gaseous LuCl, name: lutetium monochloride by ωB97X-D3(BJ) → Hirshfeld charge q(Lu) 0.30 e, Hirshfeld charge q(Cl) -0.30 e
AlCl3 adsorbed on the hydroxylated (-111) surface of monoclinic ZrO2 carrying 2.3 terminal OH, 2.3 bridging OH and 2.3 H2O per nm², molecular adsorbate, areal density 0.75 nm⁻² by RPBE-D3//r2SCAN+rVV10 (remark: not checked against measurements; distant slab atoms move, so it may depend on the cell's size; a bond of the surface opens) → ΔE_ads relative to ½ Al2Cl6(g) -2.11 eV
zircon-type HfO4Si, V_Hf–H_i complex, charge 0, spin 1/2, about C1 symmetry, nucleus: O with 1 Si at 1.61 Å and 2 Hf at 2.13 to 2.27 Å, 2.73 Å from the atom with the most spin by DFT-HSE06 (remark: this charge is never the stable one) → ¹⁷O isotropic hyperfine coupling constant -1.75 MHz, b(¹⁷O) in A∥ = a + 2b -4.98 MHz, Voronoi spin population of the atom 0.025 electrons, p-projected spin magnetization within the atom's PAW sphere 0.023 electrons
gaseous dichloro(methyl)aluminium (AlMeCl2), C atom (bonded to 3 H and Al), molecule in vacuo by r2SCAN+rVV10 → interatomic distance between bonded C and H atoms 1.09 Å, interatomic distance between bonded C and Al atoms 1.92 Å
β-CSi, Be_C, μ_i = μ_i(pure element) for every species by DFT-HSE06 (remark: not checked against measurements) → ΔE_f(q = 0) with the Fermi energy at the VBM 5.87 eV, ΔE_f(q = -1) with the Fermi energy at the VBM 7.57 eV
gaseous GeH3(SH), name: (sulfanyl)germane by B2GP-PLYP-D3(BJ)//ωB97X-D3(BJ) (remark: not checked against measurements; the ion is at best metastable) → EA_adiab -0.21 eV, vertical detachment energy of the anion 1.42 eV
low-k organosilicate glass (SiCOH) with a 2:3 CH3:Si ratio (Si27C18O45H54 supercell), one Ar atom, solute at rest in its lowest-energy site in one amorphous cell, centred 2.71 Å from the nearest atom of the solute-free host, minimum solute–host separation r(Ar–H) = 2.83 Å by r2SCAN+rVV10 (remark: the glass is a bond-switching model) → QTAIM charge of Ar -0.01 e, greatest distance moved by any atom of the glass 0.35 Å, glass deformation energy E_def 0.02 eV
amorphous SiO2 with 4.1 OH groups/nm², surface Si atom (bonded to 3 O, and to N of the adsorbate; 1.7 Å below the adsorbate-free surface's top heavy atom) beside the adsorbed product of the step OH* + aniline → NHPh* + H2O, θ = 0.69 nm⁻² by r2SCAN+rVV10 (remark: one small patch, and a learned potential made the glass; the surface is metastable, as it has a lower form; the product may have lower forms) → length of the shortest silicon–oxygen bond 1.61 Å, longest Si–O bond 1.65 Å, Si–N bond length to the adsorbate 1.71 Å
gaseous Bi(SiH3)2, name: bis(silyl)bismuth by ωB97M-V//ωB97X-D3(BJ) → energy change of the cation on relaxation from the neutral geometry -0.20 eV, ΔE for anion relaxation from the neutral equilibrium structure -0.13 eV
BF3 adsorbed on bare β-Ga2O3(010), coverage 0.73 per nm², intact by r2SCAN+rVV10 (remark: the surface is metastable, as it has a lower form) → shortest interfacial F-Ga bond, adsorbate F to substrate Ga 1.97 Å, shortest interfacial B-O bond, adsorbate B to substrate O 1.44 Å, largest Δd(B-F) on adsorption 0.211 Å
reaction Al(C2H5)* → Al* + C2H5* on Al-terminated Al3Ta(110) by RPBE//rev-vdW-DF2 (remark: this method puts whole depositions too far uphill) → energy of reaction with all species adsorbed separately -0.07 eV
(001) face of bare monoclinic HfO2, ordered monolayer of the thiol C2H6S (R-SH → RS* + H*, R = ethyl, H* on a surface anion), surface density 2.53 molecules per nm², 2 in each cell by rev-vdW-DF2 (remark: not checked against measurements) → ΔE_rxn per molecule (vs uncoated surface + gas, negative if favourable) -1.77 eV, area-normalised energy of reaction between the uncoated substrate and the vapour (negative when exothermic) -4.5 eV/nm²
solid Cu2(C10H21N2)2 (C10H21N2 has SMILES CCC(C)N=C(C)[N-]C(C)CC), ordered model of a disordered molecular solid, C2/c symmetry, primitive-cell Z = 2 by PBE0-D4//rev-vdW-DF2 (remark: the same calculation in rev-vdW-DF2 missed its lab check on differences between like compounds; melting and decomposition are ignored; this method overstates metal-organics' vapor pressures, on average over tenfold; the crystal's structure is less sure, from a coarse mesh; a very soft mode may overstate the entropy and pressure) → base-10 logarithm of the vapor pressure in Pa at 25 °C -2.0, base-10 logarithm of the vapor pressure in Pa at 125 °C 3.0, base-10 logarithm of the vapor pressure in Pa at 175 °C 4.7, base-10 logarithm of the vapor pressure in Pa at 225 °C 6.0, T_sub(P_vap = 1 Torr) 376 K
threefold-coordinated Si defect (bonded to three Si) to which Cl is added, near the interface of Al2O3 on (001)-oriented Si, 0.9 Å into the silicon from its upper (001) interface with Al2O3 (interface 1) by DFT-HSE06 (remark: one site in one model; one charge is only metastable; a lower structure may be missing; the passivant doesn't stay bonded at the defect; the defect moves or rebonds away from this site; this method missed its lab check) → energy of the -1/-2 charge transition level above the valence-band maximum of silicon 1.24 eV
gas-phase dissociative ionization e⁻ + RhCp(py) → Rh(py)⁺ (rearranged) + Cp + 2 e⁻, py: pyridine by B2GP-PLYP-D3(BJ)//ωB97X-D3(BJ) (remark: not checked against measurements) → reaction threshold energy from thermochemistry at 0 K 10.43 eV
GaAs (F-43m) with Zn replacing 1.56% of the Ga atoms (3.4×10²⁰ cm⁻³), without spin-orbit coupling, periodic arrangement of neutral dopant atoms, undoped bulk r2SCAN cell dimensions by TASK on r2SCAN geometries (remark: not checked against measurements) → hole–dopant coupling strength (RMS matrix element × cell volume, Δk = 0.48 Å⁻¹, 0.20 eV from the VBM) 45 eV Å³
bare W(110), reaction SiH3(NiPr2) → SiH2(NiPr2)* + H* (SiH3(NiPr2) = (diisopropylamino)silane) at a full inhibitor layer of aniline (bound by aniline → C6H6N* + ½ H2; 2.0 per nm²), less one molecule per cell,, 1.48 nm² cell by r2SCAN+rVV10 (remark: other bonds change too) → reacting Si-H distance at the transition state 1.90 Å, reacting H-W distance at the transition state 1.80 Å
α-BiLi, single-crystalline, specularity parameter p = 0, average over crystal orientations by r2SCAN + a Boltzmann size-effect model (remark: not checked against measurements; its bulk resistivity comes from a calculation that missed its lab check) → resistivity of a 5 nm wide square wire at 295 K 37.7 micro-ohm cm, resistivity of a 10 nm wide square wire at 295 K 25.4 micro-ohm cm, resistivity of a 20 nm wide square wire at 295 K 19.4 micro-ohm cm, resistivity of a 50 nm wide square wire at 295 K 16.0 micro-ohm cm
HfN in Fm-3m, Ru migration by the vacancy mechanism, on Hf's site, paired with a vacancy of Hf by RPBE on r2SCAN geometries (remark: not checked against measurements; a lower path may be missing; activation energies built on it missed their lab check) → activation energy for migration in three dimensions 2.48 eV, E_saddle,max (solute hops) − E_min (solute–vacancy pair) 2.48 eV
gas-phase reaction RuCpCl(CO)2 → RuCl(CO)2 + Cp by a collision-limit estimate on ωB97M-V//PBE0-D3(BJ) (remark: not checked against measurements) → log10 of the upper limit to the high-pressure-limit rate constant (s⁻¹) at 200 °C -16.9, log10 of the upper limit to the high-pressure-limit rate constant (s⁻¹) at 300 °C -10.3, log10 of the upper limit to the high-pressure-limit rate constant (s⁻¹) at 400 °C -5.7
CCHCHCC(ads) → CHCC(ads) + CHC(ads) on Mo(111) by rev-vdW-DF2 (remark: this method missed its lab check; a much lower path may exist) → activation energy from the adsorbed reactant 1.19 eV
gas-phase reaction e + CH2SH → HSCH + H⁺ + 2e, parent molecule: sulfanylmethyl radical by ωB97M-V//ωB97X-D3(BJ) (remark: not checked against measurements) → reaction threshold energy from thermochemistry at 0 K 17.16 eV
an adlayer of NH on Ru(10-15), 1.35 nm² cell by RPBE//rev-vdW-DF2 → mean reaction energy per adsorbate for forming the adlayer from NH3(g) and H2(g), at 0.7 nm⁻² -0.21 eV, mean reaction energy per adsorbate for forming the adlayer from NH3(g) and H2(g), at 3.0 nm⁻² -0.13 eV, mean reaction energy per adsorbate for forming the adlayer from NH3(g) and H2(g), at 5.9 nm⁻² 0.02 eV, mean reaction energy per adsorbate for forming the adlayer from NH3(g) and H2(g), at 8.9 nm⁻² 0.19 eV, mean reaction energy per adsorbate for forming the adlayer from NH3(g) and H2(g), at 11.8 nm⁻² 0.45 eV, mean reaction energy per adsorbate for forming the adlayer from NH3(g) and H2(g), at 14.8 nm⁻² 0.67 eV
monoclinic As2Se3, Na_i, μ_i = μ_i(pure element) for every species by r2SCAN+rVV10 with HSE06 band edges (remark: a lower state may be missing; not checked against measurements) → energy of defect formation with the Fermi level at the gap centre -1.45 eV, ground-state defect charge for E_F − E_V = E_g/2 1 e